| compound | symmetry | functional | Drude plasma frequency [eV] | √⟨v_F²⟩ [×10⁵ m/s] | bulk resistivity × electron mean free path [×10⁻¹⁶ Ω m²] | lowest Drude plasma frequency [eV] | plasma frequency along the direction where it is highest [eV] | ρ × λ (best axis) [×10⁻¹⁶ Ω m²] |
|---|---|---|---|---|---|---|---|---|
| Co5InGa4 | P4/mmm | r²SCAN | 3.32 | 4.44 | 21.4 | 2.96 | 3.49 | 19.3 |
| Ca3Fe2Ni4 | C2/m | r²SCAN | 2.28 | 2.53 | 28.2 | 1.18 | 2.89 | 19.9 |